Task: estimate the optB88-vdW//rev-vdW-DF2 result for the elementary step CH3CHCHC(CH3)O* → CH3CCHC(CH3)O* + H* on the Al/Cu-terminated η2-CuAl(001) surface, with cell axes ordered b < c < a (remark: the same calculation in rev-vdW-DF2 missed its lab check).
Answer: activation energy from the adsorbed reactant 1.44 eV and energy of the activated complex relative to the reactant in the gas phase -1.54 eV

Q: What does RPBE//rev-vdW-DF2 give for the reaction Ru(C2H5)Cp(CO)* → Ru(C2H5)(Cp)* + CO* on Ru(10-15) (remark: an adsorbate's ring lies on the surface, and has nearly left its metal)?
A: The activation energy from the adsorbed reactant is 0.05 eV.

Q: What does rev-vdW-DF2 give for the splitting of H2* into 2 H* on Si-terminated NiSi2(111) with Cl precoverage of 9.5 per nm² (1.15 nm² cell) (remark: this method missed its lab check on clean surfaces' barriers; the surface itself rearranges; DFT didn't follow the whole path)?
A: The activation energy from the adsorbed reactant is 0.99 eV, the reverse barrier referenced to the products adsorbed separately is 1.10 eV, the energy of the activated complex relative to the reactant in the gas phase is 0.93 eV and the ΔE_TS relative to the clean surface (gas-phase reference for both) is 0.18 eV.

Task: estimate the optB88-vdW//rev-vdW-DF2 result for the reaction Rh(hfac)(CO)2* → Rh(CO)2* + hfac* on Rh(111) precovered with 5.7 NH per nm² (1.57 nm² cell, hfac: hexafluoroacetylacetonate) (remark: the same calculation in rev-vdW-DF2 missed its lab check on clean surfaces' barriers; the barrier may be too high, as the path starts above the reactants' lowest state).
Answer: activation energy from the adsorbed reactant 2.51 eV, energy of the activated complex relative to the reactant in the gas phase -0.43 eV and ΔE_TS relative to the clean surface (gas-phase reference for both) 2.09 eV

Task: estimate the r2SCAN+rVV10//rev-vdW-DF2 result for the reaction Hf(NH2)CpCl2* → Hf(NH2)Cl2* + (Cp)* on Hf/N-terminated HfN(100) (remark: the same calculation in rev-vdW-DF2 missed its lab check; close to its periodic image, so may depend on the cell's size).
Answer: activation energy from the adsorbed reactant 0.84 eV

Task: estimate the optB88-vdW//rev-vdW-DF2 result for the decomposition of Co(CH2CHCH2)(CO)3* to Co(CH2CHCH)(CO)3* + H* over silicon-terminated CoSi2(111) with preadsorbed chlorine (8.1 atoms/nm²) (1.49 nm² cell) (remark: the same calculation in rev-vdW-DF2 missed its lab check on clean surfaces' barriers; the surface itself rearranges; the barrier may be too high, as the path starts above the reactants' lowest state; the layer rearranges into a higher form than its reference, and a lower one may exist).
Answer: activation energy from the adsorbed reactant 2.01 eV

Q: What does optB88-vdW//rev-vdW-DF2 give for the decomposition of ScCl3* to ScCl2* + Cl* over Al/Sc-terminated Al3Sc(111) in the presence of coadsorbed C2H5 (5.2 nm⁻²) (1.16 nm² cell) (remark: the same calculation in rev-vdW-DF2 missed its lab check on clean surfaces' barriers; the saddle has no imaginary mode on a rigid slab; the layer rearranges into a higher form than its reference, and a lower one may exist; getting through the layer probably has a higher barrier)?
A: The activation energy from the adsorbed reactant is 0.67 eV and the energy of the activated complex relative to the reactant in the gas phase is -0.71 eV.

Q: What does rev-vdW-DF2 give for the reaction TiCpCl3* → TiCpCl2* + Cl* on Si/Ti-terminated C54-TiSi2(131) (axes a < b < c) (remark: this method missed its lab check; the barrier may be too low, as DFT didn't follow the whole path; it probably has a faster way to split)?
A: The activation energy from the adsorbed reactant is 0.01 eV and the energy of the activated complex relative to the reactant in the gas phase is -2.82 eV.

Task: estimate the optB88-vdW//rev-vdW-DF2 result for dissociation of adsorbed CHCHNH into CHCHN* and H* on Al-terminated NiAl(100) (remark: the same calculation in rev-vdW-DF2 missed its lab check).
Answer: activation energy from the adsorbed reactant 1.35 eV

Task: estimate the rev-vdW-DF2 result for the reaction CH3CHCH* → CH2CHCH* + H* on Si-terminated Mo5Si3(110) (remark: this method missed its lab check; a much lower path may exist).
Answer: activation energy from the adsorbed reactant 1.15 eV

Task: estimate the optB88-vdW//rev-vdW-DF2 result for the reaction C6H6* → cyclo[CCHCHCHCHCH]* + H* on Mo/Si-terminated tetragonal MoSi2(110) (remark: the same calculation in rev-vdW-DF2 missed its lab check).
Answer: activation energy from the adsorbed reactant 0.92 eV and energy of the activated complex relative to the reactant in the gas phase 0.10 eV

Task: estimate the optB88-vdW//rev-vdW-DF2 result for the reaction MoCp2Cl2* → Mo(cyclo[CCHCHCHCH])CpCl2* + H* on Mo(110) precovered with 11.4 O per nm² (1.75 nm² cell) (remark: the same calculation in rev-vdW-DF2 missed its lab check on clean surfaces' barriers; the layer has a lower arrangement that the search missed; the layer rearranges into a higher form than its reference, and a lower one may exist).
Answer: activation energy from the adsorbed reactant 1.54 eV

Task: estimate the optB88-vdW//rev-vdW-DF2 result for the SiHCl3* → SiHCl2* + Cl* elementary reaction on Si-terminated TaSi2 ((10-12) facet) with an Cl precoverage of 7.9 per nm² (1.53 nm² cell) (remark: the same calculation in rev-vdW-DF2 missed its lab check on clean surfaces' barriers; the surface itself rearranges; the layer rearranges into a lower form than its reference; the layer has a lower arrangement that the search missed; counts from the reactant's rearranged layer; the top may be too high, as its layer is in a higher form than the reactant's; may include a further rebuilding of the surface).
Answer: activation energy from the adsorbed reactant 1.83 eV

Q: What does r2SCAN+rVV10//rev-vdW-DF2 give for Al(C2H5)_ads → Al_ads + C2H5_ads on Al/Ru-terminated RuAl(110) (remark: the same calculation in rev-vdW-DF2 missed its lab check; the slab's lower magnetic state isn't used)?
A: The activation energy from the adsorbed reactant is 0.91 eV.

Q: What does optB88-vdW//rev-vdW-DF2 give for the reaction Ir(C2H4)2(acac)* → Ir(CH3C(O)CC(CH3)O)(C2H4)2* + H* on Ir(211) precovered with 7.7 CO per nm² (1.82 nm² cell, acac: acetylacetonate) (remark: the same calculation in rev-vdW-DF2 missed its lab check on clean surfaces' barriers)?
A: The activation energy from the adsorbed reactant is 1.09 eV, the energy of the activated complex relative to the reactant in the gas phase is -0.06 eV and the ΔE_TS relative to the clean surface (gas-phase reference for both) is 2.24 eV.

Task: estimate the r2SCAN+rVV10//rev-vdW-DF2 result for the decomposition of SiHCl3* to SiCl3* + H* over Ni/Si-terminated NiSi(111) in the presence of coadsorbed CH2CHCH2 (1.7 nm⁻²) (1.16 nm² cell) (remark: the same calculation in rev-vdW-DF2 missed its lab check on clean surfaces' barriers).
Answer: activation energy from the adsorbed reactant 0.12 eV and ΔE_TS relative to the clean surface (gas-phase reference for both) -0.19 eV

Q: What does rev-vdW-DF2 give for the reaction AlH(CH3)2* → AlH(CH3)* + CH3* on Al/Co-terminated CoAl(110) precovered with 6.6 Cl per nm² (0.91 nm² cell) (remark: this method missed its lab check on clean surfaces' barriers; the barrier may be too high, as the path starts above the reactants' lowest state; further bonds break past the saddle)?
A: The activation energy from the adsorbed reactant is 0.43 eV and the energy of the activated complex relative to the reactant in the gas phase is -1.55 eV.

Task: estimate the rev-vdW-DF2 result for the reaction SiF3CH3* → SiF2CH3* + F* on Si-terminated ZrSi2(021) (axes c < a < b) (remark: this method missed its lab check; DFT didn't follow the whole path).
Answer: activation energy from the adsorbed reactant 0.44 eV and energy of the activated complex relative to the reactant in the gas phase 0.16 eV

Q: What does RPBE//rev-vdW-DF2 give for the reaction Si3H8* → SiH3SiHSiH3* + H* on Ni-terminated δ-Ni2Si(100) (axes b < a < c) precovered with 2.9 PF3 per nm² (1.05 nm² cell) (remark: the layer rearranges into a higher form than its reference, and a lower one may exist; an adsorbate has partly split; it may split as it lands)?
A: The activation energy from the adsorbed reactant is 0.10 eV.

Q: What does r2SCAN+rVV10//rev-vdW-DF2 give for the reaction Sc(Me-amd)Cp2* → Sc(Me-amd)(Cp)* + (Cp)* on Sc/Si-terminated ScSi(010) (axes c < a < b) (Me-amd: N,N'-dimethylacetamidinate) (remark: the same calculation in rev-vdW-DF2 missed its lab check; an adsorbate's ring lies on the surface, and has nearly left its metal)?
A: The activation energy from the adsorbed reactant is 0.09 eV.

Q: What does r2SCAN+rVV10//rev-vdW-DF2 give for the reaction SiH2Cl2* → SiH2Cl* + Cl* on Si-terminated NbSi2(10-12) precovered with 16.9 Nb per nm² (1.53 nm² cell) (remark: the same calculation in rev-vdW-DF2 missed its lab check on clean surfaces' barriers; the surface itself rearranges; an adsorbed state may be short-lived; it may split as it lands; the layer has a lower arrangement that the search missed; the layer is metastable; further bonds break past the saddle)?
A: The activation energy from the adsorbed reactant is 0.03 eV.

Q: What does r2SCAN+rVV10//rev-vdW-DF2 give for the reaction AlH* → Al* + H* on Al-terminated D023-ZrAl3(110) (remark: the same calculation in rev-vdW-DF2 missed its lab check)?
A: The activation energy from the adsorbed reactant is 0.52 eV.

Q: What does RPBE//rev-vdW-DF2 give for the reaction SiH3CH3* → CH3* + SiH3* on Si-terminated tetragonal WSi2(112) precovered with 4.8 CH3 per nm² (1.24 nm² cell) (remark: the surface itself rearranges; the layer rearranges into a higher form than its reference, and a lower one may exist; DFT didn't follow the whole path; further bonds break past the saddle; the reactant is unbound in this method, so this means little)?
A: The activation energy from the adsorbed reactant is 2.79 eV.

Q: What does r2SCAN+rVV10//rev-vdW-DF2 give for the decomposition of surface-bound PF2O to surface-bound PFO and fluorine adatom on Co(0001) (remark: the same calculation in rev-vdW-DF2 missed its lab check)?
A: The activation energy from the adsorbed reactant is 1.13 eV.